First-principles data

r2SCAN+U shifted to the HSE06 gap gives Li2TlCrF8 (space group No. 65) a n(0) of 1.57, an electronic part of the relative permittivity (ε_el) of 2.47, an index of refraction at 589 nm of 1.59, a birefringence Δn at long wavelengths of 0.110, a birefringence Δn at 589 nm of 0.119 and an Abbe number of 42.
r2SCAN shifted to the HSE06 gap predicts that Hg2GeS4 (space group I-4) has a n(0) of 2.62, an electronic part of the relative permittivity (ε_el) of 6.86, an index of refraction at 589 nm of 2.99, a birefringence Δn at long wavelengths of 0.064, a birefringence Δn at 589 nm of 0.083 and an absorption threshold for vertical transitions at α = 1 μm⁻¹ of 2.04 eV.
r2SCAN+rVV10 shifted to the HSE06 gap predicts that Sr14Sn3P12 (space group No. 146) has a n(0) of 2.94, an electronic part of the relative permittivity (ε_el) of 8.66, an index of refraction at 589 nm of 3.48, a birefringence Δn at long wavelengths of 0.080, a birefringence Δn at 589 nm of 0.071 and an absorption threshold for vertical transitions at α = 1 μm⁻¹ of 1.72 eV.
r2SCAN shifted to the HSE06 gap gives Ca3SnS4 (space group No. 123) a n(0) of 3.01, an electronic part of the relative permittivity (ε_el) of 9.08, an index of refraction at 589 nm of 3.06, a birefringence Δn at long wavelengths of 0.749, a birefringence Δn at 589 nm of 0.560 and an absorption threshold for vertical transitions at α = 1 μm⁻¹ of 0.75 eV.
r2SCAN+U shifted to the HSE06 gap gives Li2Mn(CO3)(PO4) (space group P21/m) a n(0) of 1.70, an electronic part of the relative permittivity (ε_el) of 2.91, an index of refraction at 589 nm of 1.75, a birefringence Δn at long wavelengths of 0.168, a birefringence Δn at 589 nm of 0.205 and an Abbe number of 14.
r2SCAN shifted to the HSE06 gap with spin–orbit coupling predicts that Cs3Pb2CdCl9 (space group No. 164) has a n(0) of 1.90, an electronic part of the relative permittivity (ε_el) of 3.61, an index of refraction at 589 nm of 1.99, a birefringence Δn at long wavelengths of 0.002, a birefringence Δn at 589 nm of 0.004 and an Abbe number of 12.
r2SCAN shifted to the HSE06 gap gives KS2AtO8 (space group C2/m) a n(0) of 1.74, an electronic part of the relative permittivity (ε_el) of 3.02, an index of refraction at 589 nm of 1.78, a birefringence Δn at long wavelengths of 0.293, a birefringence Δn at 589 nm of 0.332 and an Abbe number of 25.
r2SCAN shifted to the HSE06 gap gives YAgO3 (space group No. 57) a n(0) of 2.40, an electronic part of the relative permittivity (ε_el) of 5.78, an index of refraction at 589 nm of 2.60, a birefringence Δn at long wavelengths of 0.405, a birefringence Δn at 589 nm of 0.524 and an Abbe number of 7.9.
r2SCAN+rVV10 shifted to the HSE06 gap predicts that CuC5N2H5I (space group P-1) has a n(0) of 2.09, an electronic part of the relative permittivity (ε_el) of 4.35, an index of refraction at 589 nm of 2.34, a birefringence Δn at long wavelengths of 0.465, a birefringence Δn at 589 nm of 0.963 and an absorption threshold for vertical transitions at α = 1 μm⁻¹ of 1.70 eV.
r2SCAN shifted to the HSE06 gap gives SrMgBiH (space group P4/nmm) a n(0) of 3.05, an electronic part of the relative permittivity (ε_el) of 9.30, an index of refraction at 589 nm of 3.72, a birefringence Δn at long wavelengths of 0.099, a birefringence Δn at 589 nm of 0.170 and an absorption threshold for vertical transitions at α = 1 μm⁻¹ of 1.93 eV.
r2SCAN+U shifted to the HSE06 gap gives LiNiBO3 (space group No. 2) a n(0) of 1.74, an electronic part of the relative permittivity (ε_el) of 3.03, an index of refraction at 589 nm of 1.77, a birefringence Δn at long wavelengths of 0.080, a birefringence Δn at 589 nm of 0.088 and an Abbe number of 44.
r2SCAN+rVV10 shifted to the HSE06 gap predicts that SbBO3 (space group No. 14) has a n(0) of 1.93, an electronic part of the relative permittivity (ε_el) of 3.73, an index of refraction at 589 nm of 1.98, a birefringence Δn at long wavelengths of 0.087, a birefringence Δn at 589 nm of 0.098 and an Abbe number of 30.
r2SCAN shifted to the HSE06 gap predicts that CsNaH2 (space group P4/nmm) has a n(0) of 1.69, an electronic part of the relative permittivity (ε_el) of 2.84, an index of refraction at 589 nm of 1.74, a birefringence Δn at long wavelengths of 0.014, a birefringence Δn at 589 nm of 0.018 and an Abbe number of 18.
r2SCAN+rVV10 shifted to the HSE06 gap gives SnTcBr6 (space group No. 12) a n(0) of 2.86, an electronic part of the relative permittivity (ε_el) of 8.20, an index of refraction at 589 nm of 1.96, a birefringence Δn at long wavelengths of 0.916, a birefringence Δn at 589 nm of 1.695 and an absorption threshold for vertical transitions at α = 1 μm⁻¹ of 1.37 eV.
r2SCAN+rVV10 shifted to the HSE06 gap gives C15H15N3O5S (space group No. 2) a n(0) of 1.76, an electronic part of the relative permittivity (ε_el) of 3.10, an index of refraction at 589 nm of 1.80, a birefringence Δn at long wavelengths of 0.281, a birefringence Δn at 589 nm of 0.317 and an Abbe number of 24.
r2SCAN shifted to the HSE06 gap gives Na4PdU3N8 (space group No. 12) a n(0) of 2.68, an electronic part of the relative permittivity (ε_el) of 7.19, an index of refraction at 589 nm of 3.20, a birefringence Δn at long wavelengths of 0.830, a birefringence Δn at 589 nm of 1.340 and an absorption threshold for vertical transitions at α = 1 μm⁻¹ of 2.09 eV.
r2SCAN shifted to the HSE06 gap with spin–orbit coupling gives Fr2YbI4 (space group No. 139) a n(0) of 1.78, an electronic part of the relative permittivity (ε_el) of 3.17, an index of refraction at 589 nm of 1.85, a birefringence Δn at long wavelengths of 0.025, a birefringence Δn at 589 nm of 0.058 and an absorption threshold for vertical transitions at α = 1 μm⁻¹ of 2.50 eV.
r2SCAN+rVV10 shifted to the HSE06 gap gives C16H14BN6Tl (space group No. 4) a n(0) of 1.87, an electronic part of the relative permittivity (ε_el) of 3.48, an index of refraction at 589 nm of 1.93, a birefringence Δn at long wavelengths of 0.052, a birefringence Δn at 589 nm of 0.065 and an Abbe number of 17.
r2SCAN shifted to the HSE06 gap gives CsCOF3 (space group No. 14) a n(0) of 1.44, an electronic part of the relative permittivity (ε_el) of 2.06, an index of refraction at 589 nm of 1.44, a birefringence Δn at long wavelengths of 0.024, a birefringence Δn at 589 nm of 0.025 and an Abbe number of 93.
r2SCAN+rVV10 shifted to the HSE06 gap predicts that RaSr2Po3 (space group No. 164) has a n(0) of 2.52, an electronic part of the relative permittivity (ε_el) of 6.36, an index of refraction at 589 nm of 2.86, a birefringence Δn at long wavelengths of 0.015, a birefringence Δn at 589 nm of 0.044 and an absorption threshold for vertical transitions at α = 1 μm⁻¹ of 2.31 eV.
r2SCAN shifted to the HSE06 gap gives SrTaON2 (space group No. 12) a n(0) of 2.37, an electronic part of the relative permittivity (ε_el) of 5.60, an index of refraction at 589 nm of 2.54, a birefringence Δn at long wavelengths of 0.639, a birefringence Δn at 589 nm of 0.872 and an Abbe number of 9.3.
r2SCAN+rVV10 shifted to the HSE06 gap predicts that Ca3Sn2S7 (space group Ima2) has a n(0) of 2.20, an electronic part of the relative permittivity (ε_el) of 4.86, an index of refraction at 589 nm of 2.31, a birefringence Δn at long wavelengths of 0.126, a birefringence Δn at 589 nm of 0.153 and an Abbe number of 14.
r2SCAN+U shifted to the HSE06 gap predicts that Gd4Mo4O11 (space group No. 55) has a n(0) of 2.68, an electronic part of the relative permittivity (ε_el) of 7.20, an index of refraction at 589 nm of 2.82, a birefringence Δn at long wavelengths of 0.060, a birefringence Δn at 589 nm of 0.299 and an absorption threshold for vertical transitions at α = 1 μm⁻¹ of 1.19 eV.
r2SCAN shifted to the HSE06 gap gives Na4LaCe3S8 (space group No. 166) a n(0) of 2.06, an electronic part of the relative permittivity (ε_el) of 4.25, an index of refraction at 589 nm of 2.12, a birefringence Δn at long wavelengths of 0.111, a birefringence Δn at 589 nm of 0.128 and an Abbe number of 22.